Calculated properties

Within DFT-r2SCAN, a substitutional silver impurity at the magnesium site (AgMg) in AuMgSc₂ [P4/mmm, #123] (1 in 8) is found to have a substitution energy of -0.38 eV.

C substituting for N (site 2 of 4) in YScN2 [P2/m] (1 in 12) was studied in MACE-MPA-0 (machine-learned potential), where its substitution energy equals 3.35 eV.

A substitutional gallium impurity at the titanium site (GaTi) in CTi₂ [I4₁/amd, #141] (1 in 16) was studied in WC (remark: doubtful: it includes the strain energy of another functional's geometry), where its substitution energy equals 2.09 eV.

A substitutional cobalt impurity at the aluminum site (CoAl) (6-fold site) in Al₄Bi₂O₉ [Pbam, #55] (1 in 8) was studied in DFT (LDA) (remark: doubtful: it includes the strain energy of another functional's geometry), where its substitution energy equals 5.50 eV.

Within DFT-r2SCAN, a substitutional antimony impurity at the tellurium site (SbTe) (site 1 of 2) in Hf₄Se₈SnTe₂ [P3m1, #156] (1 in 6) (remark: doubtful: it includes the strain energy of another functional's geometry) is found to have a substitution energy of 1.60 eV.

Within r²SCAN+SOC, As substituting for Se (next to 6 Pb) in MgPb5SSe5 [P2/m] (1 in 10) (remark: doubtful: it includes the strain energy of another functional's geometry) is found to have a substitution energy of 1.48 eV.

Within DFT-r2SCAN, a substitutional tellurium impurity at the sulfur site (TeS) (next to 2 Cd and 2 Hg) in Cd₂HgS₄Zn [P4̄m2, #115] (1 in 16) is found to have a substitution energy of 0.60 eV.

Au substituting for Pd in Ba4Pd3 [I-43d] (1 in 12) was studied in DFT-PBEsol, where its substitution energy equals -0.32 eV.

A substitutional thallium impurity at the gallium site (TlGa) (site 2 of 5) in Ga₅In₄Zn [P1, #1] (1 in 15) was studied in BEEF-vdW (remark: doubtful: it includes the strain energy of another functional's geometry), where its substitution energy equals 0.19 eV.

A substitutional sodium impurity at the hafnium site (NaHf) in B1 CHf (1 in 16) was studied in PET-OMat-S (machine-learned potential), where its substitution energy equals 6.90 eV.

A substitutional tellurium impurity at the iodine site (TeI) (1-fold site) in AgI₃Tl₂ [R3̄, #148] (1 in 18) was studied in DFT-HSE06, where its substitution energy equals 2.01 eV.

Within DFT-r2SCAN, a substitutional silver impurity at the zinc site (AgZn) in GaLa₃Zn₂ [P4/mmm, #123] (1 in 8) is found to have a substitution energy of 0.12 eV.

A substitutional tungsten impurity at the vanadium site (W_V) in NbPV [P31m, #157] (1 in 9) was studied in AM05 (remark: doubtful: it includes the strain energy of another functional's geometry), where its substitution energy equals 1.02 eV.

A substitutional zinc impurity at the palladium site (ZnPd) in AuCu₃Pd₂ [P4/mmm, #123] (1 in 8) was studied in SevenNet-l3i5 (machine-learned potential), where its substitution energy equals -0.29 eV.

Within DFT-HSE06, a substitutional zirconium impurity at the titanium site (ZrTi) (next to 4 Co, 4 Mo and 6 Ti) in Co₃MoTi₄ [P4/mmm, #123] (1 in 16) is found to have a substitution energy of 0.65 eV.

Within DFT-PBEsol, a substitutional tin impurity at the germanium site (SnGe) (4-fold site) in Ca₂Ge₂Pt [C2/m, #12] (1 in 12) is found to have a substitution energy of 0.10 eV.

A substitutional silver impurity at the gold site (AgAu) (next to 2 Si) in Au₃Ba₂Si [Pmm2, #25] (1 in 12) was studied in r²SCAN+rVV10+SOC (remark: doubtful: it includes the strain energy of another functional's geometry), where its substitution energy equals 0.89 eV.

A substitutional antimony impurity at the phosphorus site (SbP) (4-fold site) in Ca₂GaP₃Pt₇ [F222, #22] (1 in 12) was studied in DFT-r2SCAN, where its substitution energy equals 1.69 eV.

Within DFT-HSE06, a substitutional antimony impurity at the tin site (SbSn) (next to 2 Ge and 2 Sn) in GeSiSn₂ [I2₁2₁2₁, #24] (1 in 16) (remark: doubtful: it includes the strain energy of another functional's geometry) is found to have a substitution energy of 0.55 eV.

A substitutional vanadium impurity at the titanium site in C₂SiTi [Pmc2₁, #26] (1 in 8) was studied in DFT-r2SCAN, where its substitution energy equals 1.26 eV.

A substitutional lead impurity at the indium site (PbIn) in B₂GaInNb₄ [P6̄m2, #187] (1 in 4) was studied in vdW-DF3-opt1 (remark: doubtful: it includes the strain energy of another functional's geometry), where its substitution energy equals 0.25 eV.

Hf substituting for Ti in Ti2VO5 [C2/c] (1 in 8) was studied in r²SCAN+rVV10 (remark: doubtful: it includes the strain energy of another functional's geometry), where its substitution energy equals -0.75 eV.

Within OFR2, a substitutional gold impurity at the nickel site (AuNi) (next to 4 Co, 4 Fe and 4 Ni) in Co₂FeMnNi₄ [P4mm, #99] (1 in 16) (remark: doubtful: it includes the strain energy of another functional's geometry) is found to have a substitution energy of 0.67 eV.

A substitutional vanadium impurity at the titanium site in Ag₂CuS₄Ti [I4̄2m, #121] (1 in 4) was studied in SevenNet-l3i5 (machine-learned potential), where its substitution energy equals 1.07 eV.

A substitutional indium impurity at the germanium site (InGe) in GeHf₂O₈Ti [Cmmm, #65] (1 in 4) was studied in DFT-HSE06 (remark: doubtful: it includes the strain energy of another functional's geometry), where its substitution energy equals 2.51 eV.

A substitutional tantalum impurity at the tin site (TaSn) (next to 4 S and 2 Se) in Nb₂S₆Se₄Sn₃ [P1, #1] (1 in 6) was studied in r²SCAN+D3(BJ), where its substitution energy equals -1.57 eV.

A substitutional indium impurity at the gallium site (InGa) (12-fold site) in Ga₁₂PtY₄ [Im3̄m, #229] (1 in 24) was studied in PET-MAD-S 1.6 (machine-learned potential), where its substitution energy equals 0.41 eV.

A substitutional platinum impurity at the iron site (PtFe) in Fe₄P₂Sc [P4₂/mnm, #136] (1 in 16) was studied in DFT-r2SCAN, where its substitution energy equals -0.40 eV.

Within DFT-HSE06, a substitutional arsenic impurity at the gallium site (AsGa) in GaInO₄Zn [R3m, #160] (1 in 4) (remark: doubtful: it includes the strain energy of another functional's geometry) is found to have a substitution energy of 4.04 eV.

A substitutional iodine impurity at the tellurium site (ITe) in As₃Sc₄Te [Cmmm, #65] (1 in 4) was studied in PET-MAD-S 1.6 (machine-learned potential), where its substitution energy equals 0.94 eV.

Within DFT-r2SCAN, Pt substituting for Ti in Ti2Ag [I4/mmm] (1 in 18) is found to have a substitution energy of -0.94 eV.

P substituting for Te in CuCo2Te4 [I41/amd] (1 in 16) was studied in r²SCAN+SOC (remark: doubtful: it includes the strain energy of another functional's geometry), where its substitution energy equals 0.52 eV.